{"formula": "BaZn2Si2O7", "sg": "No. 63", "case": "holes", "xc": "HSE06 + SOC", "highest power factor over relaxation time (300 K) [×10¹⁰ W/(m K² s)]": 7.1, "highest power factor over relaxation time (600 K) [×10¹⁰ W/(m K² s)]": 11, "highest power factor over relaxation time (900 K) [×10¹⁰ W/(m K² s)]": 14}